Crystal; Symmetry; Method; Result
La₃FeO₆; Cmc2₁; r²SCAN+U, with HSE06's ε∞; maximum phonon frequency ω_max at Γ (with NAC) 644 cm^-1
Bi₂MgMnO₆; R3; r²SCAN+U, with HSE06's ε∞; "maximum phonon frequency ω_max at Γ (with NAC) 684 cm^-1; maximum principal refractive index n_max 2.48"
Mn₃PaO₆; P1; r²SCAN, with HSE06's ε∞; maximum phonon frequency ω_max at Γ (with NAC) 686 cm^-1
Gd₃AlO₆; Cmc2₁; r²SCAN, with HSE06's ε∞; maximum phonon frequency ω_max at Γ (with NAC) 789 cm^-1
NiMnSc₂O₆; P2₁/c; r²SCAN+U, with HSE06's ε∞; "maximum phonon frequency ω_max at Γ (with NAC) 760 cm^-1; maximum principal refractive index n_max 2.39"
NaV₂O₄; C2/c; r²SCAN+U, with HSE06's ε∞; "maximum phonon frequency ω_max at Γ (with NAC) 692 cm^-1; maximum principal refractive index n_max 3.89"
SrV₃O₇; Pmmn; r²SCAN+U, with HSE06's ε∞; maximum phonon frequency ω_max at Γ (with NAC) 1067 cm^-1
Li5Fe5Cr2O12; C2; r²SCAN+U, with HSE06's ε∞; "maximum phonon frequency ω_max at Γ (with NAC) 690 cm^-1; Pekar factor 1/ε_∞ − 1/ε_0 0.1449"